Simulation summary

trigonal ordered Mg0.125Zn0.875O (No. 156) (300 K) was studied in r²SCAN, where its median mean free path of heat-carrying phonons equals 150 nm, its median heat-carrier speed equals 2.7 km/s and its median lifetime of the phonons responsible for heat conduction equals 47 ps.
monoclinic MnZn2Te3 (No. 9) was studied in r2SCAN+rVV10 and PBEsol+U, where its largest squared electromechanical coupling factor for thickness-shear vibration equals 0.1 %, its maximum e_31,f equals 0.05 C/m2 and its (e_31,f²/ε)_max equals 0.02 GPa.
Within r²SCAN, trigonal MoPdBaO6 (No. 149) (600 K) is found to have a phonon thermal conductivity (κ_ph) of 1.9 W m⁻¹ K⁻¹, an isotope-pure lattice thermal conductivity (LTC) of 1.9 W m⁻¹ K⁻¹, a lattice contribution to the thermal conductivity with 100 nm grains of 1.7 W m⁻¹ K⁻¹, a thermal diffusivity α (lattice only) of 0.74 mm²/s, a volumetric heat capacity at constant volume of 2.54 MJ/(m³ K) and an anharmonic linewidth/frequency (heat-capacity-weighted, %) of 5.3.
Within r²SCAN, half-Heusler SnAuSc (remark: without LO-TO splitting) is found to have a maximum zone-center phonon frequency (no LO-TO splitting) of 207 cm-1.